When Ba replacing Hf next to S replacing O in monoclinic HfO2 (P2_1/c, #14) (charge -1, spin 1/2, on the O site with 3 Hf at a mean 2.08 Å, about C1 symmetry, nucleus: Hf with 7 O at 2.05 to 2.24 Å and 1 S at 2.71 Å, 2.71 Å from the atom with the most spin) is calculated with r2SCAN on HSE06 geometries (remark: this charge is never the stable one; the isotropic part lacks core polarization), the ¹⁷⁷Hf Fermi contact hyperfine interaction is -11.3 MHz and the axial part (A∥ − A_iso)/2 of the ¹⁷⁷Hf hyperfine tensor is 0.31 MHz.
When Ag on Hf's site in HfZrO4 (Pc) (polar orthorhombic phase, Hf and Zr in alternate (001) planes, charge +1, spin 1, about C1 symmetry, nucleus: Hf with 7 O at 2.03 to 2.24 Å, 2.24 Å from the atom with the most spin) is calculated with HSE06 (remark: hardly checked against measurements for such a metal; a lower, rearranged state exists; the isotropic part lacks core polarization), the ¹⁷⁷Hf Fermi contact hyperfine interaction is -6.69 MHz and the axial part (A∥ − A_iso)/2 of the ¹⁷⁷Hf hyperfine tensor is -0.24 MHz.